compound  system  functional  remark  result
monoclinic hafnia  W-on-Hf substitution, charge 0, spin 1, about C1 symmetry, nucleus: O with 1 W at 2.14 Å and 3 Hf at 2.16 to 2.24 Å, 2.14 Å from the atom with the most spin  DD-PBE0 on HSE06 geometries  -  isotropic ¹⁷O HFCC 0.80 MHz; ¹⁷O anisotropic HFCC A_aniso (A∥ = A_iso + 2A_aniso) 2.14 MHz; ¹⁷O NQCC -1.96 MHz; Voronoi spin population of the atom 0.063 electrons
low quartz (silica)  As-on-Si substitution paired with an As-on-Si substitution, charge +1, spin 1/2, about C1 symmetry, nucleus: O with 1 Si at 1.66 Å and 1 As at 1.68 Å, 4.41 Å from the atom with the most spin  HSE06  this charge is never the stable one  isotropic ¹⁷O HFCC -6.61 MHz; ¹⁷O anisotropic HFCC A_aniso (A∥ = A_iso + 2A_aniso) -2.72 MHz; ¹⁷O NQCC -8.41 MHz; η_EFG 0.43; Voronoi spin population of the atom 0.014 electrons; integrated s spin density inside the atomic PAW sphere 0.001 electrons
monoclinic gallium(III) oxide  N-on-O substitution, charge 0, spin 1/2, on the O site with 3 Ga at a mean 1.87 Å, about Cs symmetry, nucleus: O with 3 Ga at 1.85 to 1.96 Å, 2.68 Å from the atom with the most spin  PBEsol on HSE06 geometries  -  isotropic ¹⁷O HFCC -17.6 MHz; ¹⁷O anisotropic HFCC A_aniso (A∥ = A_iso + 2A_aniso) -13.3 MHz; ¹⁷O NQCC 5.04 MHz; Voronoi spin population of the atom 0.081 electrons
anatase (titanium dioxide)  Al-on-Ti substitution, charge +1, spin 1, about Cs symmetry, nucleus: O with 1 Al at 1.87 Å and 2 Ti at 1.88 to 2.04 Å, 2.65 Å from the atom with the most spin, mean of 2 alike  r2SCAN on HSE06 geometries  a lower, rearranged state exists; in a test radical the isotropic part was over 25% off the all-electron value  isotropic ¹⁷O HFCC -6.91 MHz; ¹⁷O anisotropic HFCC A_aniso (A∥ = A_iso + 2A_aniso) -4.34 MHz